Relaxed structures from a DFT study of interstitial Al at the C core of the Lomer edge dislocation in SiC (F-43m)

They can include metastable forms and reference structures, such as a clean host or a free molecule. Learned potentials proposed many of the starting structures, and made any amorphous part.

The defect in the dipole's cell (AlC280Si280, charge +1, net moment 0.1 μB), relaxed in r2SCAN with forces of up to 0.14 eV/Å left:
561
Lattice="15.3561 -15.482 -1.5404 15.3562 15.482 1.5401 0 0 12.3218" pbc="T T T"
Si 15.376 -13.805 0.007
C 17.009 -12.713 0.004
C 13.978 -12.628 0.01
Si 15.761 -9.391 0.004
Si 18.839 -9.434 0.003
Si 12.747 -9.323 0.003
Si 9.73 -9.225 -0.002
C 14.282 -8.268 0.002
C 17.32 -8.299 0.003
C 20.436 -8.342 0.003
C 8.187 -8.214 -0.001
C 11.27 -8.223 0
Si 6.652 -5.175 0.001
Si 9.722 -5.175 0.001
Si 12.724 -5.084 0.002
Si 15.714 -4.997 0.002
Si 18.801 -4.955 0.003
Si 21.965 -4.881 0.013
Si 25.122 -4.881 0.013
C 8.187 -4.187 0.001
C 5.185 -4.069 0.001
C 11.189 -4.069 0.001
C 14.147 -3.913 0.002
C 17.189 -3.864 0.002
C 20.311 -3.793 0.004
C 26.776 -3.794 0.004
Si 7.044 -1.05 0.002
Si 9.33 -1.049 0.002
Si 4.216 -0.68 0.002
Si 12.158 -0.679 0.002
Si 1.214 -0.582 0.002
Si 15.161 -0.582 0.003
Si 18.153 -0.514 0.004
Si 28.934 -0.514 0.004
Si 21.034 -0.329 0.013
Si 26.052 -0.329 0.013
C 23.544 -3.752 0.061
C 15.1 -14.899 1.54
Si 17.147 -11.622 1.545
C 18.775 -10.552 1.544
C 15.686 -10.48 1.546
C 12.693 -10.377 1.545
Si 8.187 -7.2 1.54
Si 11.269 -7.201 1.541
Si 14.285 -7.202 1.543
Si 17.323 -7.191 1.544
Si 20.432 -7.199 1.547
Si 23.543 -7.197 1.546
C 6.643 -6.191 1.541
C 9.731 -6.191 1.541
C 12.771 -6.13 1.542
C 15.78 -6.086 1.544
C 18.858 -6.072 1.545
C 21.978 -6.033 1.549
Si 8.187 -3.184 1.542
Si 5.26 -3.028 1.543
Si 11.114 -3.028 1.543
Si 14.014 -2.83 1.544
Si 17.049 -2.769 1.546
Si 20.185 -2.683 1.543
Si 26.902 -2.683 1.543
Si 23.544 -2.556 1.494
C 6.775 -2.056 1.542
C 9.599 -2.056 1.543
C 3.949 -1.761 1.542
C 12.426 -1.761 1.542
C 15.426 -1.669 1.542
C 18.489 -1.605 1.54
C 28.597 -1.606 1.54
C 21.611 -1.422 1.517
C 25.475 -1.422 1.517
Si 6.255 1.439 1.543
Si 10.119 1.438 1.543
Si 3.086 1.605 1.544
Si 13.289 1.605 1.544
Si 16.355 1.677 1.548
C 8.188 2.414 1.543
C 4.803 2.662 1.543
C 11.572 2.662 1.543
C 14.722 2.769 1.544
C 20.655 3.046 1.547
C 26.432 3.046 1.547
C 23.543 3.253 1.505
Si 6.626 5.958 1.543
Si 9.749 5.958 1.543
Si 12.892 6.048 1.543
Si 15.969 6.091 1.544
Si 18.983 6.159 1.544
Si 22.001 6.257 1.538
C 8.187 7.125 1.544
C 11.295 7.14 1.543
C 14.41 7.182 1.543
C 17.449 7.214 1.543
C 20.46 7.259 1.54
Si 19.006 10.398 1.542
Si 12.93 10.527 1.543
Si 16.016 10.485 1.542
C 14.541 11.618 1.542
C 17.583 11.569 1.542
Si 14.106 -11.551 1.55
Si 19.341 1.792 1.56
Si 27.746 1.792 1.56
Si 22.198 2.072 1.552
Si 24.889 2.072 1.552
C 17.752 2.853 1.551
Si 15.337 -13.814 3.083
C 16.987 -12.72 3.082
C 13.937 -12.647 3.083
Si 15.759 -9.391 3.085
Si 18.836 -9.435 3.085
Si 12.744 -9.324 3.083
Si 9.726 -9.23 3.076
C 14.28 -8.268 3.084
C 17.319 -8.299 3.085
C 20.433 -8.344 3.086
C 8.187 -8.216 3.078
C 11.266 -8.225 3.079
Si 6.652 -5.175 3.083
Si 9.722 -5.175 3.082
Si 12.725 -5.084 3.083
Si 15.718 -4.995 3.085
Si 18.804 -4.949 3.085
Si 21.954 -4.864 3.076
Si 25.133 -4.865 3.076
C 8.187 -4.188 3.082
C 5.184 -4.07 3.083
C 11.19 -4.07 3.083
C 14.15 -3.913 3.084
C 17.195 -3.863 3.085
C 20.315 -3.786 3.084
C 26.772 -3.786 3.084
C 23.543 -3.648 3.082
Si 7.04 -1.046 3.083
Si 9.334 -1.046 3.083
Si 4.194 -0.679 3.083
Si 12.18 -0.679 3.083
Si 1.155 -0.581 3.083
Si 15.22 -0.581 3.084
Si 18.313 -0.51 3.084
Si 28.774 -0.51 3.084
Si 21.495 -0.352 3.086
Si 25.592 -0.352 3.086
C 5.91 0.378 3.082
C 10.465 0.378 3.082
C 2.821 0.518 3.082
C 13.553 0.518 3.082
C 16.631 0.583 3.081
C 19.716 0.687 3.081
C 27.371 0.687 3.081
C 22.718 1.05 3.067
C 24.368 1.05 3.067
Si 8.187 3.587 3.084
Si 4.922 3.769 3.084
Si 11.453 3.769 3.084
Si 14.583 3.86 3.086
Si 17.625 3.931 3.091
Si 20.587 4.095 3.085
Si 26.5 4.095 3.085
Si 23.543 4.25 3.062
C 6.602 4.795 3.084
C 9.773 4.795 3.084
C 12.956 4.93 3.084
C 16.045 5.002 3.087
C 19.037 5.106 3.085
C 22.015 5.24 3.071
C 25.072 5.24 3.071
Si 11.299 8.283 3.087
Si 14.408 8.29 3.085
Si 17.446 8.28 3.084
Si 20.462 8.281 3.081
C 9.753 9.449 3.09
C 12.873 9.409 3.085
C 15.95 9.396 3.084
C 18.959 9.352 3.082
Si 14.682 12.713 3.086
Si 17.717 12.652 3.084
C 16.305 13.813 3.082
C 15.087 -14.902 4.622
Si 14.092 -11.559 4.621
Si 17.139 -11.626 4.622
C 18.77 -10.555 4.623
C 15.677 -10.485 4.622
C 12.683 -10.382 4.621
Si 8.187 -7.203 4.622
Si 11.267 -7.203 4.622
Si 14.286 -7.2 4.623
Si 17.325 -7.189 4.624
Si 20.435 -7.191 4.622
Si 23.543 -7.19 4.622
C 6.644 -6.193 4.622
C 9.731 -6.193 4.622
C 12.771 -6.131 4.623
C 15.782 -6.084 4.624
C 18.862 -6.068 4.625
C 21.988 -6.014 4.62
Si 8.187 -3.183 4.622
Si 5.256 -3.025 4.622
Si 11.118 -3.025 4.622
Si 14.027 -2.826 4.623
Si 17.078 -2.758 4.624
Si 20.237 -2.66 4.624
Si 26.851 -2.66 4.624
Si 23.544 -2.512 4.621
C 6.773 -2.055 4.622
C 9.601 -2.055 4.622
C 3.94 -1.762 4.622
C 12.435 -1.762 4.622
C 15.447 -1.67 4.622
C 18.538 -1.606 4.621
C 28.549 -1.606 4.621
C 21.75 -1.469 4.618
C 25.337 -1.47 4.618
Si 6.246 1.437 4.623
Si 10.128 1.437 4.623
Si 3.066 1.601 4.623
Si 13.308 1.601 4.623
Si 16.393 1.668 4.624
Si 19.413 1.764 4.626
Si 27.674 1.764 4.626
Si 22.249 2.074 4.618
Si 24.837 2.073 4.618
C 8.188 2.414 4.623
C 4.793 2.66 4.623
C 11.582 2.66 4.623
C 14.744 2.762 4.623
C 17.794 2.834 4.623
C 20.693 3.037 4.62
C 26.394 3.037 4.62
C 23.543 3.303 4.614
Si 6.625 5.956 4.625
Si 9.75 5.956 4.625
Si 12.895 6.047 4.625
Si 15.972 6.091 4.625
Si 18.987 6.158 4.624
Si 22.004 6.252 4.616
C 8.187 7.124 4.625
C 11.298 7.138 4.626
C 14.412 7.183 4.625
C 17.451 7.214 4.624
C 20.464 7.256 4.619
Si 19.005 10.398 4.623
Si 12.927 10.532 4.625
Si 16.013 10.487 4.625
C 14.536 11.619 4.626
C 17.581 11.568 4.624
Si 15.34 -13.813 6.16
C 16.989 -12.72 6.162
C 13.941 -12.644 6.159
Si 15.759 -9.392 6.16
Si 18.837 -9.434 6.161
Si 12.745 -9.323 6.158
Si 9.727 -9.229 6.165
C 14.281 -8.268 6.16
C 17.32 -8.299 6.162
C 20.436 -8.341 6.161
C 8.187 -8.216 6.164
C 11.267 -8.226 6.164
Si 6.651 -5.175 6.162
Si 9.723 -5.175 6.162
Si 12.728 -5.082 6.162
Si 15.724 -4.991 6.163
Si 18.813 -4.942 6.164
Si 21.964 -4.861 6.163
Si 25.123 -4.861 6.163
C 8.187 -4.187 6.162
C 5.183 -4.069 6.162
C 11.191 -4.069 6.162
C 14.154 -3.912 6.162
C 17.203 -3.858 6.163
C 20.328 -3.779 6.164
C 26.759 -3.779 6.164
C 23.544 -3.666 6.151
Si 7.039 -1.045 6.162
Si 9.335 -1.045 6.162
Si 4.189 -0.679 6.162
Si 12.185 -0.679 6.162
Si 1.143 -0.582 6.162
Si 15.231 -0.582 6.163
Si 18.333 -0.512 6.163
Si 28.754 -0.512 6.163
Si 21.532 -0.363 6.165
Si 25.556 -0.363 6.165
C 5.906 0.377 6.162
C 10.468 0.377 6.163
C 2.814 0.516 6.163
C 13.561 0.517 6.163
C 16.644 0.58 6.163
C 19.74 0.677 6.163
C 27.347 0.678 6.162
C 22.723 1.059 6.16
C 24.364 1.059 6.16
Si 8.187 3.585 6.163
Si 4.918 3.767 6.163
Si 11.457 3.767 6.163
Si 14.592 3.856 6.163
Si 17.639 3.923 6.161
Si 20.602 4.091 6.16
Si 26.485 4.091 6.16
Si 23.543 4.271 6.159
C 6.601 4.793 6.163
C 9.774 4.793 6.163
C 12.961 4.927 6.164
C 16.053 4.997 6.162
C 19.047 5.1 6.161
C 22.013 5.251 6.16
C 25.074 5.251 6.16
Si 11.296 8.29 6.162
Si 14.406 8.293 6.164
Si 17.444 8.282 6.163
Si 20.463 8.279 6.162
C 12.869 9.414 6.165
C 15.948 9.397 6.164
C 18.96 9.351 6.163
C 9.743 9.468 6.161
Si 14.653 12.724 6.164
Si 17.703 12.656 6.163
C 16.283 13.812 6.162
C 15.104 -14.897 7.704
Si 14.107 -11.551 7.695
Si 17.149 -11.622 7.699
C 18.776 -10.551 7.701
C 15.687 -10.481 7.699
C 12.697 -10.374 7.697
Si 8.187 -7.2 7.702
Si 11.27 -7.201 7.702
Si 14.287 -7.201 7.7
Si 17.326 -7.189 7.701
Si 20.437 -7.192 7.701
Si 23.543 -7.191 7.702
C 6.643 -6.191 7.702
C 9.732 -6.191 7.702
C 12.773 -6.13 7.701
C 15.783 -6.085 7.701
C 18.863 -6.068 7.702
C 21.983 -6.022 7.7
Si 8.187 -3.183 7.702
Si 5.256 -3.025 7.702
Si 11.118 -3.025 7.702
Si 14.026 -2.826 7.702
Si 17.077 -2.758 7.703
Si 20.235 -2.658 7.707
Si 26.852 -2.659 7.707
Si 23.544 -2.532 7.708
C 6.773 -2.055 7.702
C 9.601 -2.055 7.702
C 3.94 -1.762 7.703
C 12.434 -1.762 7.703
C 15.446 -1.67 7.703
C 18.535 -1.605 7.706
C 28.552 -1.605 7.705
C 21.743 -1.467 7.714
C 25.344 -1.467 7.714
Si 6.246 1.437 7.702
Si 10.128 1.437 7.702
Si 3.068 1.601 7.702
Si 13.307 1.602 7.702
Si 16.391 1.669 7.701
Si 19.406 1.771 7.695
Si 27.681 1.771 7.695
Si 22.249 2.078 7.697
Si 24.838 2.077 7.697
C 8.188 2.413 7.703
C 4.793 2.66 7.703
C 11.581 2.66 7.703
C 14.742 2.762 7.703
C 17.79 2.838 7.7
C 20.692 3.039 7.701
C 26.395 3.039 7.701
C 23.544 3.306 7.706
Si 6.626 5.958 7.702
Si 9.749 5.958 7.702
Si 12.893 6.048 7.701
Si 15.971 6.09 7.7
Si 18.985 6.159 7.699
Si 22.004 6.253 7.705
C 8.187 7.127 7.701
C 11.295 7.141 7.702
C 14.411 7.183 7.702
C 17.45 7.214 7.701
C 20.464 7.256 7.704
Si 19.002 10.4 7.702
Si 12.918 10.54 7.704
Si 16.007 10.491 7.703
C 14.528 11.624 7.703
C 17.576 11.57 7.702
Si 15.378 -13.805 9.239
C 17.01 -12.713 9.241
C 13.979 -12.63 9.237
Si 15.762 -9.391 9.241
Si 18.84 -9.433 9.242
Si 12.748 -9.323 9.24
Si 9.731 -9.225 9.244
C 14.283 -8.268 9.241
C 17.321 -8.299 9.242
C 20.437 -8.341 9.242
C 8.187 -8.215 9.243
C 11.271 -8.223 9.243
Si 6.652 -5.175 9.241
Si 9.723 -5.174 9.241
Si 12.726 -5.083 9.241
Si 15.718 -4.995 9.241
Si 18.807 -4.948 9.242
Si 21.971 -4.862 9.24
Si 25.116 -4.863 9.24
C 8.187 -4.187 9.242
C 5.184 -4.069 9.242
C 11.191 -4.069 9.242
C 14.15 -3.913 9.242
C 17.195 -3.863 9.241
C 20.319 -3.783 9.246
C 26.768 -3.783 9.246
C 23.544 -3.705 9.191
Si 7.04 -1.046 9.242
Si 9.334 -1.046 9.242
Si 4.196 -0.679 9.242
Si 12.178 -0.679 9.242
Si 1.158 -0.581 9.241
Si 15.216 -0.581 9.242
Si 18.304 -0.507 9.241
Si 28.782 -0.507 9.241
Si 21.462 -0.332 9.234
Si 25.625 -0.331 9.233
C 5.91 0.378 9.243
C 10.464 0.378 9.243
C 2.823 0.519 9.243
C 13.552 0.519 9.244
C 16.626 0.585 9.245
C 19.7 0.7 9.239
C 27.387 0.7 9.238
Si 8.187 3.587 9.242
Si 4.923 3.769 9.242
Si 11.452 3.769 9.242
Si 14.582 3.86 9.24
Si 17.624 3.931 9.235
Si 20.583 4.1 9.234
Si 26.504 4.1 9.234
C 6.603 4.795 9.242
C 9.772 4.795 9.242
C 12.954 4.931 9.242
C 16.043 5.001 9.239
C 19.034 5.108 9.238
Si 11.294 8.29 9.241
Si 14.405 8.293 9.242
Si 17.444 8.281 9.241
Si 20.461 8.281 9.242
C 12.868 9.413 9.242
C 15.948 9.397 9.241
C 18.958 9.352 9.242
C 9.747 9.46 9.24
Si 14.654 12.724 9.243
Si 17.704 12.656 9.242
C 16.284 13.812 9.243
C 22.713 1.055 9.252
C 24.374 1.055 9.251
Si 23.544 4.254 9.257
C 22.013 5.241 9.251
C 25.074 5.241 9.251
C 15.189 -14.888 10.783
Si 17.153 -11.62 10.783
Si 14.112 -11.549 10.784
C 18.778 -10.55 10.783
C 15.691 -10.48 10.783
C 12.698 -10.376 10.783
Si 8.187 -7.199 10.782
Si 11.27 -7.2 10.782
Si 14.286 -7.202 10.782
Si 17.324 -7.191 10.783
Si 20.436 -7.192 10.783
Si 23.543 -7.192 10.784
C 6.642 -6.191 10.782
C 9.732 -6.191 10.782
C 12.773 -6.13 10.782
C 15.781 -6.086 10.782
C 18.86 -6.072 10.782
C 21.986 -6.022 10.784
Si 8.187 -3.184 10.782
Si 5.26 -3.028 10.782
Si 11.114 -3.028 10.782
Si 14.012 -2.831 10.782
Si 17.044 -2.771 10.78
Si 20.176 -2.68 10.787
Si 26.911 -2.68 10.787
Al 23.544 -2.516 10.826
C 6.775 -2.056 10.782
C 9.599 -2.056 10.782
C 3.949 -1.761 10.783
C 12.425 -1.761 10.783
C 15.423 -1.668 10.784
C 18.478 -1.601 10.786
C 28.609 -1.601 10.786
C 21.522 -1.351 10.817
C 25.565 -1.351 10.817
Si 6.255 1.438 10.782
Si 10.119 1.439 10.782
Si 3.087 1.605 10.782
Si 13.288 1.605 10.782
Si 16.353 1.677 10.779
Si 19.339 1.791 10.772
Si 27.748 1.791 10.772
Si 22.184 2.089 10.756
Si 24.903 2.089 10.756
C 8.188 2.414 10.782
C 4.803 2.662 10.783
C 11.571 2.662 10.783
C 14.721 2.769 10.782
C 17.751 2.852 10.777
C 20.645 3.055 10.773
C 26.442 3.055 10.773
C 23.543 3.255 10.815
Si 6.627 5.959 10.783
Si 9.748 5.959 10.783
Si 12.891 6.049 10.782
Si 15.969 6.091 10.781
Si 18.982 6.159 10.781
Si 22 6.258 10.784
C 8.187 7.127 10.783
C 11.294 7.141 10.783
C 14.41 7.183 10.782
C 17.448 7.214 10.782
C 20.46 7.259 10.783
Si 19.004 10.399 10.781
Si 12.924 10.534 10.783
Si 16.012 10.486 10.781
C 14.536 11.619 10.781
C 17.58 11.569 10.782
Si 23.543 -0.072 12.115
C 5.922 0.379 12.323
C 10.453 0.379 12.324
C 2.853 0.522 12.324
C 13.521 0.522 12.324
C 16.541 0.594 12.324
C 19.461 0.722 12.334
C 27.625 0.722 12.334
C 22.179 1.047 12.31
C 24.908 1.047 12.31
Si 8.187 3.587 12.324
Si 4.925 3.77 12.324
Si 11.45 3.769 12.324
Si 14.578 3.861 12.324
Si 17.619 3.933 12.325
Si 20.583 4.098 12.324
Si 26.504 4.098 12.324
Si 23.543 4.264 12.322
C 6.604 4.795 12.324
C 9.771 4.795 12.324
C 12.952 4.931 12.324
C 16.04 5.002 12.324
C 19.033 5.106 12.323
C 22.01 5.244 12.322
C 25.077 5.244 12.322
Si 11.294 8.29 12.323
Si 14.407 8.29 12.323
Si 17.444 8.28 12.323
Si 20.46 8.282 12.322
C 12.871 9.41 12.323
C 15.949 9.396 12.323
C 18.958 9.352 12.322
C 9.745 9.46 12.324
Si 14.687 12.712 12.32
Si 17.718 12.651 12.322
C 16.308 13.814 12.324
